First-principles data

Compound  Space group  Case  Theory  Effective mass of electrons [m_0]
manganese metagermanate ilmenite  -  P = 10 GPa  r2SCAN meta-GGA  0.34
ordered MgSe₀.₂Te₀.₈  R3m  -  PBE+D3  0.21
SrAl₂ZrO₆  P4/mmm  P = 4 GPa  r2SCAN+D3(BJ)  0.63
corundum-type Mg₄Ta₂O₉  -  -  DFT (PBEsol)  1.11